{"formula": "Li2ReBr4Cl2", "sg": "P-1", "xc": "optB86b-vdW", "remark": "not the ground state; doubtful: it includes the strain energy of another functional's geometry", "energy of mixing from Li2ReCl6 and Li2ReBr6 in the R-3 structure [meV/atom]": 3.635}